First-principles data

orthorhombic Ga2Al2Bi3As in Fmm2 by GGA-PBE (remark: doubtful: it includes the strain energy of another functional's geometry) => formation energy referenced to the P-4m2 phases of GaAlBi2 and GaAlAs2 25.65 meV atom⁻¹